Computed values

tetragonal Ag1 As2 In3 Se2 (P4̄m2, No. 115) by QSGW → calculated band gap 0.64 eV